Calculated properties

rocksalt tantalum(IV) carbide (Fm-3m, cubic) by PBE+SOC => N(E) within ~0.2 eV of E_F 0.322 states/eV per atom, avg. Fermi velocity v_F 9.389 10⁵ m/s